First-principles data

According to r2SCAN+rVV10, Cs4GeBr6 [R-3c] (no spin) has a volume of 40 Å^3/atom.
According to r2SCAN+rVV10, CaAc2Te7 [Pmmn] has a volume of 34 Å^3/atom.
At the r2SCAN+rVV10 level, Cs2(HF2)Br [C2/m] shows a volume of 24 Å^3/atom.
According to DFT (r2SCAN), Mg3CuAl5 [P-3m1] has a volume of 17 Å^3/atom.